Q: What does r2SCAN give for Pd2Al3 intermetallic (space group I4/mmm, no. 139) (remark: metallic, and in good metals electrons carry most of the heat)?
A: The bulk-to-shear modulus ratio is 3.24, the speed of longitudinal sound waves is 5.63 km s⁻¹, the shear wave velocity is 2.63 km s⁻¹, the average sound velocity is 2.96 km s⁻¹, the characteristic Debye temperature Θ is 362 K and the glass limit of κ_lat is 1.0 W/mK.

Task: estimate the r2SCAN+rVV10 result for Ca8Bi5Sb (calcium bismuth antimonide) (space group I-4, no. 82).
Answer: E_form -1.1 eV atom⁻¹

Q: What does r2SCAN+rVV10 give for Ag3PSe4 (space group I-42m)?
A: The ⟨V_Bader⟩(Ag) is 23.3 Å^3, the ⟨V_Bader⟩(P) is 15.6 Å^3 and the ⟨V_Bader⟩(Se) is 28.0 Å^3.

Task: estimate the r2SCAN result for Ce2CrN3 (cerium chromium nitride) (space group Immm, no. 71).
Answer: average Bader charge of Ce 1.89 e, average Bader charge of Cr 1.03 e and average Bader charge of N -1.60 e

Task: estimate the HSE06 result for C14H32CaN10O16 (space group P-1, no. 2).
Answer: computed E_g (direct) 3.29 eV and computed E_g (with SOC) 3.27 eV

Q: What does r2SCAN give for CuAu5 intermetallic (space group C2/m, no. 12)?
A: The imaginary part of the interband dielectric function at 0.5 eV is 39, the imaginary part of the interband dielectric function at 0.75 eV is 9.4, the imaginary part of the interband dielectric function at 1 eV is 3.9, the imaginary part of the interband dielectric function at 1.25 eV is 2.0, the imaginary part of the interband dielectric function at 1.5 eV is 1.2 and the imaginary part of the interband dielectric function at 2 eV is 4.2.

Task: estimate the r2SCAN result for Sr2Ni3IrSn4 (space group P-4m2).
Answer: K_0 88 GPa

Task: estimate the r2SCAN+U result for SrCoRuO5 (strontium cobalt ruthenium oxide) (space group C2/c, no. 15).
Answer: energy above hull (E_hull) 37 meV per atom and crystal density 5.29 g/cc

Q: What does r2SCAN+U give for Cs2RbMnO4 (cesium rubidium manganese oxide) (space group Imm2, no. 44)?
A: The volume per atom is 23 Å³ per atom.

Q: What does r2SCAN give for rhombohedral Cr2Se3 (space group R-3, no. 148)?
A: The relative change in magnetic moment per unit volumetric strain, (dM/M)/(dV/V) is 0.46 and the bulk modulus under hydrostatic loading is 61.8 GPa.

Q: What does r2SCAN give for CdClO3V (space group Pnma, no. 62)?
A: The stiffness matrix element C11 is 42.7 GPa, the stiffness matrix element C12 is 24.8 GPa, the stiffness matrix element C13 is 33.0 GPa, the stiffness matrix element C22 is 160 GPa, the stiffness matrix element C23 is 54.1 GPa and the stiffness matrix element C33 is 79.4 GPa.

Q: What does r2SCAN give for V3Mn intermetallic (space group Cmcm, no. 63)?
A: The ρλ product along the least favorable axis is 7.48 ×10⁻¹⁶ Ω m².

Q: What does r2SCAN+U+rVV10 give for Mg3VI8 (magnesium vanadium iodide) (space group R-3m, no. 166)?
A: The m*_DOS (electrons) is 2.1 mₑ, the N_c at 300 K is 7.6e+19 cm^-3, the splitting between the lowest CB and the next like-spin CB is 0.12 eV, the effective mass of holes is 11 mₑ, the m*_DOS,h is 9.3 mₑ and the VB effective density of states at 300 K is 7.1e+20 cm^-3.

Q: What does r2SCAN+rVV10 give for AgAs2CsSi (space group Cmme, no. 67)?
A: The computed band gap E_g is 0.8 eV.

Q: What does r2SCAN give for Sc3Au4In intermetallic (space group P4/mmm, no. 123)?
A: The volume per atom is 19 Å³ per atom.

Task: estimate the r2SCAN+rVV10 result for Rb2LaYS4 (rubidium lanthanum yttrium sulfide) (space group P2/m, no. 10).
Answer: m*_DOS (electrons) 1.0 mₑ, N_c at 300 K 2.7e+19 cm^-3, spacing of the two lowest CBs 0.04 eV, effective mass of holes 1.2 mₑ, m*_DOS,h 1.6 mₑ and VB effective density of states at 300 K 5.3e+19 cm^-3

Q: What does r2SCAN give for RbKNaH3 (rubidium potassium sodium hydride) (space group P21/m, no. 11)?
A: The electron band mass is 0.61 mₑ.

Q: What does r2SCAN give for LaIr4Ga intermetallic (space group P6/mmm, no. 191)?
A: The ⟨V_Bader⟩(La) is 19.7 Å^3, the ⟨V_Bader⟩(Ir) is 18.7 Å^3 and the ⟨V_Bader⟩(Ga) is 11.9 Å^3.

Q: What does r2SCAN+U+rVV10 give for NiSnCl6 (nickel tin chloride) (space group P-31c, no. 163)?
A: The hole effective mass in the ab plane is 5.3 mₑ.

Q: What does r2SCAN give for La3Y3Al22 intermetallic (space group Cm, no. 8)?
A: The volume per atom is 20 Å³ per atom.

Task: estimate the r2SCAN result for Zn3Ga4 (space group R-3).
Answer: ρλ product along the least favorable axis 9.22 ×10⁻¹⁶ Ω m²

Q: What does r2SCAN+U give for CuMg2F6 (space group P42/mnm)?
A: The E_form is -3.2 eV atom⁻¹.

Task: estimate the r2SCAN result for Zr6FeIn2 (space group P-62m).
Answer: Curie–Weiss temperature 297 K

Q: What does r2SCAN give for Fe2RhPd2Pt intermetallic (space group Pmc21, no. 26)?
A: The V_zz at the Rh nucleus is -2.06 ×10²¹ V/m² and the electric field gradient asymmetry η at the rhodium nucleus is 0.39.